Fr$_2$AgBiBr$_6$ (space group #225), neutral vacancy on the Br sublattice (VBr) by HSEsol → E$_f$(V$_X$) for the most electronegative element X 2.35 eV, change in net spin moment caused by a single vacancy 1 Bohr magnetons